Q: What does r²SCAN ΔSCF on r²SCAN+rVV10 geometries give for a Sn atom (in C4H12N2Sn; bonded to 2 N, and to 2 Cl of the surface) of reacted Sn(NMe2)4 (split into C4H12Cl2N2Sn (with Cl2 from the slab, with no bond to the surface) and 2 × C2H6N (on Si)) on Si(100)-(2×1):Cl with Cl–Si–Si–Cl dimers (at a coverage of 0.85/nm²) (remark: not checked against measurements; other products may be lower)?
A: The initial-state part of the Sn 3d5/2 shift (relative to Sn bonded to 4 N in gaseous Sn(NMe2)4) is 2.10 eV.